Computed values

crystal  symmetry  functional  shear modulus [GPa]  Young's modulus [GPa]
Cr5Te8  P-3m1  DFT-r2SCAN  23  58
CuScGe  F-43m  DFT-r2SCAN  65  162
Z-phase TaCrN  P4/nmm  DFT-r2SCAN  180  442
Cs2MnI4  P21/m  r²SCAN+U+rVV10  4  12